one-shot HSE06 on r2SCAN+rVV10 orbitals and geometries run on free-standing (100) slab of monoclinic (P21/c) HfO2 with 6 cation layers, O → 2 F substitution, 1 per 27 Å² on each side (remark: not checked against measurements; the k-mesh can miss a band edge) finished: mean electron affinity χ of the two faces, referenced to the bulk conduction band minimum = 4.09 eV
r2SCAN+rVV10 run on T-phase (P42/nmc) Hf0.5Zr0.5O2 (110) film with 6 layers of metal ions and vacuum on both sides, indexed on a 3.6 × 3.6 × 5.2 Å cell, Hf and Zr in alternate planes, at +3% biaxial strain, bare, held to its symmetry (remark: not checked against measurements; keeps its phase only while its symmetry is held; the k-mesh can miss a band edge) finished: mean electron affinity χ of the two faces, referenced to the bulk conduction band minimum = 3.23 eV
one-shot HSE06 on r2SCAN+rVV10 orbitals and geometries run on a free-standing (011) film of 4 cation layers cut from polar orthorhombic (Pca21) ZrO2, polar axis c, with 3 H2O taken up on each face and 1 × (H⁺ taken off on the positive face and H⁺ added on the negative face) per 38 Å² cell (remark: not checked against measurements; some molecules are loosely bound and turn easily; sensitive to the arrangement of H; the k-mesh can miss a band edge) finished: electron affinity (EA) based on the bulk conduction band edge, on the face with positive polarisation charge = 1.93 eV, bulk-referenced electron affinity (negative polarization face) = 1.90 eV